DFT results

RhSi in Pnma, C trapped at a vacancy of Si, C next to 5 Rh by r2SCAN+rVV10 on rescaled r2SCAN geometries (remark: not checked against measurements) => binding energy of interstitial C to the vacancy (positive if they attract, without zero-point energy) 2.23 eV, binding energy of interstitial C to the vacancy (positive if they attract, with zero-point energy from r2SCAN) 2.28 eV